DFT results

compound & case & theory & remark & first adiabatic ionization energy [eV] & vertical electron affinity (VEA) [eV] & adiabatic electron affinity [eV] & first VDE of the corresponding monoanion [eV] \\
\hline
gaseous TiCl2(NMe2) & name: dichloro(dimethylamido)titanium & CCSD(T)//ωB97X-D3(BJ) & not checked against measurements & 7.48 & 0.69 & 1.05 & 1.45 \\